First-principles data

F⁻-assisted aqueous-phase H₂O₂ oxidation of Si-H in Si(OH)₃-H, 3 additional explicit water molecules, 1 M preassociated etchant, stepwise oxidation
functional: DLPNO-CCSD(T)/CBS//B3LYP-D4 plus ωB97M-V/SMD solvation
remark: this method missed its lab check; the change with temperature is unreliable
lg(k/s⁻¹) per bond from Eyring theory at 80 °C and c(preassociated etchant) = 1 mol/L: -2.0